Compound, Case, Theory, Remark, Result, lab value
"monoclinic HfO2, space group P21/c, doped with aluminum (6.25% of cation sites) and containing 1.56% compensating oxygen vacancies", "clamped to the polar phase's (001) plane at -3% biaxial strain, in its own lowest orientation, one quasi-random Hf30Al2O63 cell", r²SCAN, not checked against measurements, film energy relative to the polar orthorhombic phase (Pca2_1) film -52.3 meV per formula unit, -
Ti(CH3)Cl3(ads) → Ti(CH2)Cl3(ads) + H(ads) on Si-terminated C54-phase TiSi2(111), -, r2SCAN+rVV10//rev-vdW-DF2, the same calculation in rev-vdW-DF2 missed its lab check, "E_TS − E_IS, with the adsorbed reactant as initial state 0.96 eV; E_TS − E(gas-phase reactant) -0.12 eV", -
Co_Se point defect in suspended monolayer 2H-MoSe2, -, HSE, a hybrid suits the metal reservoir poorly; not checked against measurements, formation energy when neutral (from hcp Co and solid Se) 3.18 eV, -
AlN(0001) covered by 3/4 ML NH2 + 1/4 ML NH3 at Al atop sites, "band of the less bonded N-H stretch of hydrogen-bonded NH2 bonded to Al (3 modes per cell), 1.0 nm² cell", r2SCAN+rVV10, not checked against measurements; the slab has an unscreened polarization field, surface-normal component of the infrared intensity per cell 0.0 km/mol, -
the reactant complex of the gas-phase oxidative addition Rh(acac) + H2O → RhH(acac)(OH), triplet; acac: acetylacetonate, PBE0-D3(BJ)//ωB97X-D3(BJ), not checked against measurements; a ground state's spin is unsure, H − H(separated reactants) at 298 K -59.6 kJ/mol, -
the reaction Al(CH3)F2* → AlF2* + CH3* on Rh(211), -, harmonic transition-state theory on rev-vdW-DF2, this method missed its lab check on barriers, "log10 k_fwd (s⁻¹) at 200 °C 12.5; log10 k_fwd (s⁻¹) at 300 °C 12.4; log10 k_fwd (s⁻¹) at 400 °C 12.4; lg(k_rev/s⁻¹) at 300 °C, site-normalised, unit coverages 7.3; log10 of the reactive sticking coefficient at 300 °C 0.0", -
single W atom adsorbed on clean InP(110), -, rev-vdW-DF2, "the same calculation in r2SCAN+rVV10 missed its lab check on barriers; the adatom is metastable, as it's lower once it enters or rearranges the surface; it may sink or react before it hops; it lies within the top layers, so is no ordinary adatom; assumes that the spin changes freely along the path", minimum activation energy for surface diffusion by hopping 1.633 eV, -
Ge, "Fe_Ge defect, net spin 2 μB at charge 0 and 3 μB at charge -1, in a metastable form at charge -1", DD-r2SCAN, the spin is unsure; may be a broken-symmetry spin state; depends on the cell's size, (0/-) charge transition level above the VBM 0.18 eV; (0/-) charge transition level below the CBM 0.52 eV, "Ge (Fd-3m): defect level above the valence band = 0.47 eV (for Fe, acceptor, upper of two levels), defect level below the conduction band = 0.27 eV (for Fe, acceptor)"